Calculated properties

compound, system, theory, remark, quadrupole coupling C_Q of ¹¹⁵In [MHz], field-gradient asymmetry η
amorphous InGaZnO4 of low density (5.24 g/cm³), "In atom (bonded to 5 O; 3.44 Å from the defect) at an O vacancy (charge 0; the missing O was bonded to 3 In and 1 Zn; nearest metals In at 1.5 Å, In at 2.0 Å, Zn at 2.8 Å, In at 2.8 Å and In at 3.3 Å)", r²SCAN, "such values missed their lab check, which had only other elements; a learned potential made the glass; the sign means little, as η is near 1", 82, 0.90